When titanium monoxide in No. 6 is calculated with r²SCAN+U, the D(EF) is 0.076 per eV per atom.
We ran r2SCAN on LaRhAl intermetallic in No. 57 and found that its D(EF) is 0.48 per eV per atom.
When Sr8SnBi5 in I-4 is calculated with r²SCAN+rVV10, the D(EF) is 0.12 per eV per atom.
We ran r2SCAN on Ba8Pd2Pt3 intermetallic in No. 12 and found that its D(EF) is 0.40 per eV per atom.
We ran r2SCAN on SrLaGa intermetallic in No. 62 and found that its D(EF) is 0.082 per eV per atom.
We ran r2SCAN on FeCo7 in P4/mmm and found that its D(EF) is 0.69 per eV per atom.
When Zr2TaB6 (zirconium tantalum boride) in No. 191 is calculated with r2SCAN, the D(EF) is 0.20 per eV per atom.
When LaPt2InSi (lanthanum platinum indium silicide) in No. 129 is calculated with r2SCAN, the D(EF) is 0.60 per eV per atom.
We ran r²SCAN+rVV10 on SrCuSn2Se4 in Cmcm and found that its D(EF) is 0.29 per eV per atom.
When Mg3Pd12Pt intermetallic in No. 123 is calculated with r2SCAN, the D(EF) is 1.18 per eV per atom.
We ran r2SCAN on Ni7Al intermetallic in No. 225 and found that its D(EF) is 1.03 per eV per atom.
When CePtH in Cmcm is calculated with r2SCAN, the D(EF) is 0.73 per eV per atom.
When Hf2In intermetallic in No. 194 is calculated with r2SCAN, the D(EF) is 1.02 per eV per atom.
We ran r2SCAN on Ba2Pd4ZnSn3 intermetallic in No. 115 and found that its D(EF) is 0.53 per eV per atom.
We ran r2SCAN on ScHf5Fe4 intermetallic in No. 123 and found that its D(EF) is 0.36 per eV per atom.
We ran r2SCAN on CrIr2Pd intermetallic in No. 166 and found that its D(EF) is 0.84 per eV per atom.